Calculated properties

MoCr4 (I4/m), (100) surface, 16.1 Å film | DFT (LDA) | WF 4.63 eV
Ni8Sn2Sb (Immm), (001) surface, film thickness 5.5 Å | DFT-HSE06 (remark: doubtful) | WF 4.58 eV
MgRuO4 (P2_1/c), (001) surface, film thickness 10.0 Å | DFT (LDA) | WF 5.73 eV
BaMgAu2Zn, (100) film, about 9 Å thick, with Cd for the outermost Au | DFT-HSE06 | WF 3.07 eV
Ni2CuIn2 (P-3m1), (10-10) surface, 3.6 Å film | DFT (LDA) | WF 4.37 eV
Sr3Al2Ge2, (010) film, about 7 Å thick | DFT-HSE06 (remark: doubtful: this k-mesh is coarse for a metal) | WF 3.26 eV
MgNbPt2 (P4/mmm), (110) surface, film thickness 6.1 Å | DFT-r2SCAN | WF 4.40 eV
Y3Au2Zn3 (Cmcm), (110) surface, film thickness 8.1 Å | DFT-HSE06 | WF 3.48 eV
Pd5Se2 (C2/c), (001) surface, film thickness 8.2 Å | r²SCAN+SOC | WF 4.90 eV
CaHgSn (P6_3mc), (10-10) surface, film thickness 12.5 Å | BEEF-vdW (remark: doubtful) | WF 4.25 eV
Au5Cu4, thin film exposing the (001) face, ~7 Å thick | DFT-HSE06 (remark: doubtful) | WF 4.58 eV
Zn2In2S5 (R3m), sheet, 1 layer | BEEF-vdW (remark: doubtful) | WF 4.23 eV